bare Mo(110), reaction Ru(tmm)(CO)3 → Ru(tmm)(CO)2* + CO* (Ru(tmm)(CO)3 = tricarbonyl(trimethylenemethane)ruthenium) at a full inhibitor layer of aniline (bound by aniline → C6H6N* + ½ H2; 2.6 per nm²), 1.54 nm² cell | r²SCAN+rVV10 (remark: not checked against measurements; the inhibitors move aside, over an unknown barrier) | adsorbed-product state energy with respect to the isolated reactants -0.23 eV